Q: What does DFT-r2SCAN give for Ga1 Si5 Ta3 (110) (space group C2)?
A: The γ_surf is 2.26 J/m^2.